DFT results

When the elementary step Ta(CH3O)(NH3)(ad) → Ta(CH3O)(ad) + NH3(ad) on ε-TaN(10-11) terminated by N atoms is calculated with harmonic transition-state theory on rev-vdW-DF2 (remark: this method missed its lab check on barriers), the log10 of the forward rate coefficient in s⁻¹ at 200 °C is 6.4, the log10 of the forward rate coefficient in s⁻¹ at 300 °C is 7.6, the log10 of the forward rate coefficient in s⁻¹ at 400 °C is 8.4 and the log10(k_rev/s⁻¹) at 300 °C, per site at unit coverages is 3.2.

We ran harmonic transition-state theory on r2SCAN+rVV10//rev-vdW-DF2 on the reaction COH* → OH* + C* on Ru(10-15) (remark: the same calculation in rev-vdW-DF2 missed its lab check on barriers) and found that its log10 of the forward rate coefficient in s⁻¹ at 200 °C is 8.8, its log10 of the forward rate coefficient in s⁻¹ at 300 °C is 9.4, its log10 of the forward rate coefficient in s⁻¹ at 400 °C is 9.9 and its log10(k_rev/s⁻¹) at 300 °C, per site at unit coverages is 0.0.

When acac* → CH3CCHC(CH3)O* + O* on Al/Sc-terminated Al3Sc(111) (acac: acetylacetonate) is calculated with harmonic transition-state theory on RPBE//rev-vdW-DF2, the log10 of the forward rate coefficient in s⁻¹ at 200 °C is 5.9, the log10 of the forward rate coefficient in s⁻¹ at 300 °C is 7.0, the log10 of the forward rate coefficient in s⁻¹ at 400 °C is 7.8 and the log10(k_rev/s⁻¹) at 300 °C, per site at unit coverages is -4.1.

We ran harmonic transition-state theory on r2SCAN+rVV10//rev-vdW-DF2 on CH2* + O* -> CH* + OH* on Mo (110) (remark: the same calculation in rev-vdW-DF2 missed its lab check on barriers) and found that its log10 of the forward rate constant in s⁻¹ at 200 °C, per site at unit coverages is 0.6, its log10 of the forward rate constant in s⁻¹ at 300 °C, per site at unit coverages is 2.7, its log10 of the forward rate constant in s⁻¹ at 400 °C, per site at unit coverages is 4.1 and its log10(k_rev/s⁻¹) at 300 °C, per site at unit coverages is 6.4.

We ran harmonic transition-state theory on RPBE//rev-vdW-DF2 on the reaction Al(C2H5)(acac)* → Al(acac)* + C2H5* on Al-terminated θ-CuAl2(001) (acac: acetylacetonate) and found that its log10 of the forward rate coefficient in s⁻¹ at 200 °C is 1.3, its log10 of the forward rate coefficient in s⁻¹ at 300 °C is 3.3 and its log10 of the forward rate coefficient in s⁻¹ at 400 °C is 4.8.

When the reaction NH2CH2CH2N* → NHCH2CH2N* + H* on Al/Ni-terminated NiAl(110) is calculated with harmonic transition-state theory on RPBE//rev-vdW-DF2, the log10 of the forward rate coefficient in s⁻¹ at 200 °C is 2.7, the log10 of the forward rate coefficient in s⁻¹ at 300 °C is 4.6, the log10 of the forward rate coefficient in s⁻¹ at 400 °C is 5.9 and the log10(k_rev/s⁻¹) at 300 °C, per site at unit coverages is 5.5.

When CH3NC* ⟶ CH2NC* + H* at the Si-terminated (011) facet of RhSi (MnP structure type, lattice constants b < a < c) is calculated with harmonic transition-state theory on r2SCAN+rVV10//rev-vdW-DF2 (remark: the same calculation in rev-vdW-DF2 missed its lab check on barriers), the log10 of the forward rate coefficient in s⁻¹ at 200 °C is 0.5, the log10 of the forward rate coefficient in s⁻¹ at 300 °C is 2.7, the log10 of the forward rate coefficient in s⁻¹ at 400 °C is 4.3 and the log10(k_rev/s⁻¹) at 300 °C, per site at unit coverages is 2.4.

When the reaction CH3NC(CH3)NCH2O* + O* → CH3NC(CH3)NCHO* + OH* on Cu(111) is calculated with harmonic transition-state theory on r2SCAN+rVV10//rev-vdW-DF2 (remark: the same calculation in rev-vdW-DF2 missed its lab check on barriers), the log10 of the forward rate constant in s⁻¹ at 200 °C, per site at unit coverages is 4.0, the log10 of the forward rate constant in s⁻¹ at 300 °C, per site at unit coverages is 5.6, the log10 of the forward rate constant in s⁻¹ at 400 °C, per site at unit coverages is 6.7 and the log10(k_rev/s⁻¹) at 300 °C, per site at unit coverages is -2.7.

We ran harmonic transition-state theory on r2SCAN+rVV10//rev-vdW-DF2 on the decomposition of surface-bound COOH to surface-bound CO2 and hydrogen adatom on Rh(211) (remark: the same calculation in rev-vdW-DF2 missed its lab check on barriers; the slab's lower magnetic state isn't used) and found that its log10 of the forward rate coefficient in s⁻¹ at 200 °C is 5.9, its log10 of the forward rate coefficient in s⁻¹ at 300 °C is 7.2, its log10 of the forward rate coefficient in s⁻¹ at 400 °C is 8.2 and its log10(k_rev/s⁻¹) at 300 °C, per site at unit coverages is 2.5.

We ran harmonic transition-state theory on optB88-vdW//rev-vdW-DF2 on the decomposition of adsorbed Mo(NH2)(HI)I to adsorbed Mo(NH2)I and HI over the Mo/N-terminated (001) surface of β-Mo2N (remark: the same calculation in rev-vdW-DF2 missed its lab check on barriers) and found that its log10 of the forward rate coefficient in s⁻¹ at 200 °C is 8.9, its log10 of the forward rate coefficient in s⁻¹ at 300 °C is 9.6 and its log10 of the forward rate coefficient in s⁻¹ at 400 °C is 10.1.

We ran harmonic transition-state theory on RPBE//rev-vdW-DF2 on Al(CH3)Cl2(ads) → AlCl2(ads) + CH3(ads) on W(110) (remark: no saddle, as the path falls straight to the products) and found that its log10 of the forward rate coefficient in s⁻¹ at 200 °C is 7.9, its log10 of the forward rate coefficient in s⁻¹ at 300 °C is 8.6, its log10 of the forward rate coefficient in s⁻¹ at 400 °C is 9.1 and its base-10 logarithm of the reactive sticking coefficient at 300 °C is 0.0.

We ran harmonic transition-state theory on rev-vdW-DF2 on the dissociation step Al(CH3CH(CH2)CH3)3Cl(ad) → Al(CH3CH(CH2)CH3)3(ad) + Cl(ad) on the Al/Co-terminated CoAl(110) slab (remark: this method missed its lab check on barriers; the program warned about an electronic state; the barrier may be too low, as DFT didn't follow the whole path) and found that its log10 of the forward rate coefficient in s⁻¹ at 200 °C is 10.2, its log10 of the forward rate coefficient in s⁻¹ at 300 °C is 10.7, its log10 of the forward rate coefficient in s⁻¹ at 400 °C is 11.0 and its log10(k_rev/s⁻¹) at 300 °C, per site at unit coverages is 6.0.

We ran harmonic transition-state theory on r2SCAN+rVV10//rev-vdW-DF2 on H elimination from the CH3CH(CH2)CH3 ligand of Ti(CH3CH(CH2)CH3)(CH3)Cl2* to give Ti(CH3C(CH2)CH3)(CH3)Cl2* and H* on Al-terminated Al3Ti(110) (remark: the same calculation in rev-vdW-DF2 missed its lab check on barriers; may include the slab's own magnetism; further bonds break past the saddle) and found that its log10 of the forward rate coefficient in s⁻¹ at 200 °C is 5.2, its log10 of the forward rate coefficient in s⁻¹ at 300 °C is 6.6, its log10 of the forward rate coefficient in s⁻¹ at 400 °C is 7.6 and its log10(k_rev/s⁻¹) at 300 °C, per site at unit coverages is 9.9.

When the dissociation of adsorbed CH2NH2 into adsorbed CH2NH and adsorbed H on the Ru/Si-terminated (110) surface of CsCl-type RuSi is calculated with harmonic transition-state theory on r2SCAN+rVV10//rev-vdW-DF2 (remark: the same calculation in rev-vdW-DF2 missed its lab check on barriers), the log10 of the forward rate coefficient in s⁻¹ at 200 °C is 0.1, the log10 of the forward rate coefficient in s⁻¹ at 300 °C is 2.3, the log10 of the forward rate coefficient in s⁻¹ at 400 °C is 3.9 and the log10(k_rev/s⁻¹) at 300 °C, per site at unit coverages is 3.5.

When the reaction SiI* + H* → HI* + Si* on Si-terminated tetragonal MoSi2(112) precovered with 7.3 Si per nm² (surface cell area 1.24 nm²) is calculated with harmonic transition-state theory on RPBE//rev-vdW-DF2 (remark: the surface itself rearranges; the layer rearranges into a lower form than its reference; an adsorbed state may be short-lived; the search may have missed a lower arrangement of the layer; only an estimate, as no saddle converged), the log10 of the forward rate constant in s⁻¹ at 200 °C, per site at unit coverages is -15.2, the log10 of the forward rate constant in s⁻¹ at 300 °C, per site at unit coverages is -10.5 and the log10 of the forward rate constant in s⁻¹ at 400 °C, per site at unit coverages is -7.1.

We ran harmonic transition-state theory on RPBE//rev-vdW-DF2 on cyclo[C(CHCH)CHCHCHCH]_ads → cyclo[C(CHC)CHCHCHCH]_ads + H_ads at the iridium (111) surface and found that its log10 of the forward rate coefficient in s⁻¹ at 200 °C is 8.3, its log10 of the forward rate coefficient in s⁻¹ at 300 °C is 9.2, its log10 of the forward rate coefficient in s⁻¹ at 400 °C is 9.8 and its log10(k_rev/s⁻¹) at 300 °C, per site at unit coverages is 8.8.

We ran harmonic transition-state theory on r2SCAN+rVV10//rev-vdW-DF2 on the reaction Ti(C6H6)2* → Ti(cyclo[CCHCHCHCHCH])(C6H6)* + H* on Al-terminated γ-TiAl(110) (remark: the same calculation in rev-vdW-DF2 missed its lab check on barriers; the energy of spin polarization is rev-vdW-DF2's; the barrier may be too low, as DFT didn't follow the whole path; the slab's lower magnetic state isn't used) and found that its log10 of the forward rate coefficient in s⁻¹ at 200 °C is 5.6, its log10 of the forward rate coefficient in s⁻¹ at 300 °C is 6.7, its log10 of the forward rate coefficient in s⁻¹ at 400 °C is 7.5, its log10(k_rev/s⁻¹) at 300 °C, per site at unit coverages is -4.2 and its base-10 logarithm of the reactive sticking coefficient at 300 °C is -3.8.

We ran harmonic transition-state theory on r2SCAN+rVV10//rev-vdW-DF2 on the reaction CH2OH* → CHOH* + H* on Si-terminated TaSi2(10-12) (remark: the same calculation in rev-vdW-DF2 missed its lab check on barriers) and found that its log10 of the forward rate coefficient in s⁻¹ at 200 °C is 1.3, its log10 of the forward rate coefficient in s⁻¹ at 300 °C is 3.4 and its log10 of the forward rate coefficient in s⁻¹ at 400 °C is 4.9.

We ran harmonic transition-state theory on rev-vdW-DF2 on the decomposition of surface-bound C2H5 to surface-bound CH3CH and hydrogen adatom on Ni(111) (remark: this method missed its lab check on barriers) and found that its log10 of the forward rate coefficient in s⁻¹ at 200 °C is 9.8, its log10 of the forward rate coefficient in s⁻¹ at 300 °C is 10.4, its log10 of the forward rate coefficient in s⁻¹ at 400 °C is 10.8 and its log10(k_rev/s⁻¹) at 300 °C, per site at unit coverages is 7.2.

When the reaction AlH2I* → AlHI* + H* on Al/Rh-terminated RhAl(110) is calculated with harmonic transition-state theory on optB88-vdW//rev-vdW-DF2 (remark: the same calculation in rev-vdW-DF2 missed its lab check on barriers; a bond is so stretched that an adsorbate may be little more than its pieces), the log10 of the forward rate coefficient in s⁻¹ at 200 °C is 12.9, the log10 of the forward rate coefficient in s⁻¹ at 300 °C is 12.9, the log10 of the forward rate coefficient in s⁻¹ at 400 °C is 12.9 and the log10(k_rev/s⁻¹) at 300 °C, per site at unit coverages is 11.7.

We ran harmonic transition-state theory on optB88-vdW//rev-vdW-DF2 on the reaction CH2CNHCH* → CH2CNHC* + H* on Co(0001) (remark: the same calculation in rev-vdW-DF2 missed its lab check on barriers) and found that its log10 of the forward rate coefficient in s⁻¹ at 200 °C is 7.5, its log10 of the forward rate coefficient in s⁻¹ at 300 °C is 8.5, its log10 of the forward rate coefficient in s⁻¹ at 400 °C is 9.2 and its log10(k_rev/s⁻¹) at 300 °C, per site at unit coverages is 8.1.

When the reaction TiCl2* + H* → TiCl* + HCl* on Si/Ti-terminated C54-TiSi2(131) (axes a < b < c) is calculated with harmonic transition-state theory on RPBE//rev-vdW-DF2 (remark: freeing the products takes more than this barrier; the saddle is mainly another motion than the bond's breaking; a reactant or product has no intact minimum), the log10 of the forward rate constant in s⁻¹ at 200 °C, per site at unit coverages is -16.2, the log10 of the forward rate constant in s⁻¹ at 300 °C, per site at unit coverages is -10.9 and the log10 of the forward rate constant in s⁻¹ at 400 °C, per site at unit coverages is -7.1.

We ran harmonic transition-state theory on rev-vdW-DF2 on SiCl2OCH(CH2N(CH3)2)(CH3)* dissociation to SiCl2* + dmap* over NiSi(111) (Ni/Si termination) (dmap: 1-dimethylamino-2-propoxide) (remark: this method missed its lab check on barriers) and found that its log10 of the forward rate coefficient in s⁻¹ at 200 °C is 7.8, its log10 of the forward rate coefficient in s⁻¹ at 300 °C is 8.6, its log10 of the forward rate coefficient in s⁻¹ at 400 °C is 9.2 and its log10(k_rev/s⁻¹) at 300 °C, per site at unit coverages is 5.9.

We ran harmonic transition-state theory on optB88-vdW//rev-vdW-DF2 on transfer of one H atom from adsorbed cyclo[CH(CH2CH3)CH2CH2CH2CH2] to the surface, giving cyclo[C(CH2CH3)CH2CH2CH2CH2]*, on the silicon-terminated (111) facet of NiSi2 (remark: the same calculation in rev-vdW-DF2 missed its lab check on barriers) and found that its log10 of the forward rate coefficient in s⁻¹ at 200 °C is -4.2, its log10 of the forward rate coefficient in s⁻¹ at 300 °C is -1.4, its log10 of the forward rate coefficient in s⁻¹ at 400 °C is 0.7, its log10(k_rev/s⁻¹) at 300 °C, per site at unit coverages is -2.6 and its base-10 logarithm of the reactive sticking coefficient at 300 °C is -12.6.

We ran harmonic transition-state theory on optB88-vdW//rev-vdW-DF2 on cleavage of hydrogen from surface-bound CH2NH, with CH2N and H both staying adsorbed, on tetragonal WSi2(112) terminated by silicon (remark: the same calculation in rev-vdW-DF2 missed its lab check on barriers) and found that its log10 of the forward rate coefficient in s⁻¹ at 200 °C is 1.3, its log10 of the forward rate coefficient in s⁻¹ at 300 °C is 3.3, its log10 of the forward rate coefficient in s⁻¹ at 400 °C is 4.7, its log10(k_rev/s⁻¹) at 300 °C, per site at unit coverages is -0.1 and its base-10 logarithm of the reactive sticking coefficient at 300 °C is 0.0.

We ran harmonic transition-state theory on RPBE//rev-vdW-DF2 on loss of one N atom from adsorbed HCN to the surface, forming CH* and N*, on Si-terminated Mo3Si(110) and found that its log10 of the forward rate coefficient in s⁻¹ at 200 °C is 3.9, its log10 of the forward rate coefficient in s⁻¹ at 300 °C is 5.5, its log10 of the forward rate coefficient in s⁻¹ at 400 °C is 6.7, its log10(k_rev/s⁻¹) at 300 °C, per site at unit coverages is 4.5 and its base-10 logarithm of the reactive sticking coefficient at 300 °C is -6.4.

When the reaction CH2CCH* → CH2CC* + H* on Al/Ir-terminated IrAl(110) is calculated with harmonic transition-state theory on rev-vdW-DF2 (remark: this method missed its lab check on barriers; a much lower path may exist), the log10 of the forward rate coefficient in s⁻¹ at 200 °C is -0.4, the log10 of the forward rate coefficient in s⁻¹ at 300 °C is 2.2, the log10 of the forward rate coefficient in s⁻¹ at 400 °C is 3.9 and the log10(k_rev/s⁻¹) at 300 °C, per site at unit coverages is 5.3.

When the reaction chain-C6* → CCCC* + C2* on Ni-terminated δ-Ni2Si(100) (axes b < a < c) (chain-C6: a chain of bare carbon atoms) is calculated with harmonic transition-state theory on rev-vdW-DF2 (remark: this method missed its lab check on barriers), the log10 of the forward rate coefficient in s⁻¹ at 200 °C is -2.9, the log10 of the forward rate coefficient in s⁻¹ at 300 °C is -0.3, the log10 of the forward rate coefficient in s⁻¹ at 400 °C is 1.5 and the log10(k_rev/s⁻¹) at 300 °C, per site at unit coverages is 3.5.